Al_Si in zinc blende silicon carbide (1 of 27 replaced) was studied in PBE (remark: doubtful: the moment doesn't fit the electron count, so bands are partly filled on this k-mesh), where its calculated maximum gap around the Fermi energy equals 1.293 eV and its calculated energy separation between the highest filled and lowest empty states equals 0.000 eV. Experimentally, undoped SiC (3C, F-43m) has a band gap of 2.2 eV (298 K).
monoclinic CoNiPt [P2/m] was studied in vdW-DF-cx, where its net magnetization equals 0.9 μB per atom.
An atomically thin sheet of orthorhombic S4TaW [Pmma] (2L) was studied in PBE+D3(BJ), where its density of states within about 0.2 eV of the Fermi energy equals 0.434 states/eV per atom.
Within LDA, a (001) slab of theta-alumina (5.4 Å thick layer) is found to have a calculated direct band gap of 3.171 eV. In experiments on bulk Al2O3 (α, R-3c), the band gap is 8.8 eV (300 K).
Within PBE, a (001)-oriented film of iron monosilicide (~9 Å thick, outermost Fe replaced by Ru) (remark: doubtful) is found to have a workfunction of 4.3 eV.
Within PBE, monoclinic CN2Ti3 [P2_1/m] is found to have a density of states within about 0.4 eV of the Fermi energy of 0.366 states/eV per atom.
Within rev-vdW-DF2, Cl substituting for S (site 1 of 3) in WMoS3Te [P3m1] (1 in 12) is found to have a calculated maximum gap around the Fermi energy of 0.213 eV and a calculated energy separation between the highest filled and lowest empty states of 0.000 eV.
N_O (site 3 of 6) in orthorhombic NbO5Ta [Pmm2] (dopant: N, 2.5%) was studied in PBEsol, where its length of lattice vector a equals 3.829 Å, its b-axis length equals 12.98 Å, its unit-cell parameter c equals 3.909 Å, its ⟨d⟩ from the doped site to its 2 NNs equals 1.991 Å and its volume change per atom equals 0.260 %.